{"compound": "MoSi2-type PdTi2", "space_group": "I4/mmm, no. 139", "system": "Rh substitutional on Pd, 1 in 9", "method": "DFT-r2SCAN", "N(E) within ~0.4 eV of EF [states/eV per atom]": 0.682}
{"compound": "AlB2N2P", "space_group": "I-4m2", "system": "(100) surface, 7.4 Å film", "method": "r2SCAN+D3(BJ)-ATM", "surface energy σ [J/m2]": 1.73}
{"compound": "In3AsSb2", "space_group": "P1, no. 1", "system": "neutral As vacancy defect, 36-atom cell, from the pure elements", "method": "DFT-HSE06", "remark": "doubtful: it includes the strain energy of another functional's geometry", "energy of formation [eV]": 0.11}
{"compound": "GaAlTa16", "space_group": "C2/m, no. 12", "method": "PET-MAD-S 1.6 (machine-learned potential)", "shear sound speed (polycrystalline) [km s⁻¹]": 1.547, "Debye temperature from elastic constants [K]": 199.6}
{"compound": "YZrGe", "space_group": "P4/nmm", "system": "(100) surface, 8.3 Å film", "method": "vdW-DF-cx", "E_vac − EF [eV]": 2.73}
{"compound": "BiAg5Mg4", "space_group": "P4/mmm, no. 123", "method": "vdW-DF-cx", "remark": "doubtful", "N(E) within ~0.4 eV of EF [states/eV per atom]": 0.270}
{"compound": "InZn2PN4", "space_group": "Pmn21, no. 31", "system": "Zr substitutional on In, 1 in 4", "method": "DFT-r2SCAN", "substitutional energy [eV]": -1.83}
{"compound": "In4CoFe3Ti8", "space_group": "P1, no. 1", "method": "DFT-PBEsol", "N(E) within ~0.4 eV of EF [states/eV per atom]": 0.859, "E_mix (ref. Ti2CoIn and Ti2FeIn, both C2/m) [meV per atom]": 1.334}